Calculations on W Σ7 (321)[-111] symmetric tilt GB (bcc) containing Co (A = 0.94 nm² per solute) with DFT-r2SCAN (remark: this method missed its lab check) yield a lowest segregation energy, referenced to a substitutional site in bulk W (negative values favour segregation) of -1.01 eV.